Calculated properties

SbSe (#194) was studied in GGA-PBEsol, where its calculated density equals 6.816 g cm⁻³, its ⟨d_NN⟩ equals 2.963 Å, its cell parameter a equals 3.717 Å, its c equals 8.174 Å and its mean distance between the antimony site and the 6 closest atoms equals 2.963 Å. WAsO5 (#62) was studied in GGA-PBEsol, where its calculated density equals 5.266 g cm⁻³, its ⟨d_NN⟩ equals 1.754 Å, its cell parameter a equals 11.40 Å, its unit-cell parameter b equals 5.566 Å, its c equals 6.735 Å and its mean distance between the arsenic site and the 4 closest atoms equals 1.711 Å. Li2TaSbO6 (R3) was studied in GGA-PBEsol, where its calculated density equals 6.560 g cm⁻³, its ⟨d_NN⟩ equals 1.968 Å, its cell parameter a equals 5.141 Å, its c equals 13.69 Å and its mean distance between the antimony site and the 6 closest atoms equals 1.989 Å. indium scandium nitride (In3ScN4) (#7) was studied in r²SCAN, where its calculated density equals 6.023 g cm⁻³, its ⟨d_NN⟩ equals 2.134 Å, its cell parameter a equals 5.649 Å, its unit-cell parameter b equals 7.081 Å, its c equals 6.140 Å and its conventional unit cell angle β equals 90.02 degrees. Within GGA-PBEsol, MnCdB4H16 (Cmm2) is found to have a calculated density of 2.004 g cm⁻³, a ⟨d_NN⟩ of 1.304 Å, a cell parameter a of 8.131 Å, a unit-cell parameter b of 8.220 Å, a c of 5.622 Å and a mean distance between the manganese site and the 12 closest atoms of 2.175 Å. Ge3As4 (Fd-3m) was studied in GGA-PBEsol, where its calculated density equals 5.560 g cm⁻³, its ⟨d_NN⟩ equals 2.514 Å, its cell parameter a equals 10.73 Å and its mean distance between the arsenic site and the 4 closest atoms equals 2.567 Å. ScGaAl2N4 (P3m1) was studied in GGA-PBE, where its calculated density equals 3.922 g cm⁻³, its ⟨d_NN⟩ equals 1.939 Å, its cell parameter a equals 3.239 Å, its c equals 10.47 Å and its mean distance between the scandium site and the 4 closest atoms equals 2.056 Å. ScAuGa (P63mc) was studied in GGA-PBE, where its calculated density equals 9.226 g cm⁻³, its ⟨d_NN⟩ equals 2.707 Å, its cell parameter a equals 4.442 Å, its c equals 6.565 Å and its mean distance between the gallium site and the 10 closest atoms equals 2.900 Å. KSr2AsCl2 (#187) was studied in GGA-PBEsol, where its calculated density equals 3.229 g cm⁻³, its ⟨d_NN⟩ equals 3.100 Å, its cell parameter a equals 4.322 Å, its c equals 11.45 Å and its mean distance between the chlorine site and the 6 closest atoms equals 3.198 Å. Within GGA-PBE, L10 NiAu (AFM stacking of FM (001) layers) is found to have a calculated density of 14.81 g cm⁻³ and a ⟨d_NN⟩ of 2.651 Å. gallium indium nitride (GaInN2) (#156) was studied in GGA-PBEsol, where its calculated density equals 6.575 g cm⁻³, its ⟨d_NN⟩ equals 2.011 Å, its cell parameter a equals 3.356 Å, its c equals 11.01 Å and its mean distance between the indium site and the 4 closest atoms equals 2.119 Å. Within GGA-PBEsol, Nb2CN (Cmmm) (P4/mmm order) is found to have a calculated density of 8.188 g cm⁻³ and a ⟨d_NN⟩ of 2.202 Å. Within GGA-PBE, intermetallic TaMnRhAl (#216) is found to have a calculated density of 10.74 g cm⁻³, a ⟨d_NN⟩ of 2.638 Å, a cell parameter a of 6.093 Å and a mean distance between the rhodium site and the 8 closest atoms of 2.638 Å. Within GGA-PBEsol, V5HfCN5 (#156) is found to have a calculated density of 7.893 g cm⁻³, a ⟨d_NN⟩ of 2.059 Å, a cell parameter a of 2.959 Å, a c of 14.30 Å and a mean distance between the vanadium site and the 6 closest atoms of 2.060 Å. GeMoCSn (#156) was studied in GGA-PBE, where its calculated density equals 6.652 g cm⁻³, its ⟨d_NN⟩ equals 2.175 Å, its cell parameter a equals 3.478 Å, its c equals 7.130 Å and its mean distance between the Mo site and its first-shell neighbors equals 1.998 Å. Within GGA-PBE, intermetallic Fe4Pd (#139) is found to have a calculated density of 8.638 g cm⁻³, a ⟨d_NN⟩ of 2.510 Å, a cell parameter a of 2.888 Å, a c of 15.20 Å and a mean distance between the iron site and the 12 closest atoms of 2.639 Å.